Formula, Case, Method, Remark, Result
HO2⁻-induced Ta–O scission in TaO(OH)2-OTaO(OH)2 (a cluster mimicking Ta2O5) in aqueous medium via a pathway that preserves the reagent's O–O bond, "3 additional explicit waters, etchant concentration 1 mol/L, via initial coordination of the entering group to the metal", PBE0-D3(BJ)/SMD//B3LYP-D4, "this method missed its lab check; no saddle was found, so a constrained structure stands in for it; includes the metal's uptake of water; the metal may hold too few waters; forms with a further bridge, which can be much lower, were left out", relative free energy ΔG of the Ta–O bond-breaking transition state TS5 at 25 °C (separated reactants taken as zero) -81.9 kJ mol⁻¹
"breaking of the Si-Ge bond in a cluster model of SiGe, SiF3-Ge(GeH3)3, on reaction with OH⁻ in the aqueous phase", "3 extra explicit H2O, [etchant] = 1 M, associative pathway", PBE0-D3(BJ)/SMD//B3LYP-D4, "this method missed its lab check; in ωB97M-V/SMD it lies below a neighboring minimum, so is no barrier from that side", "ΔG (separated reactants → TS5, H transfer, T = 25 °C) -46.6 kJ mol⁻¹"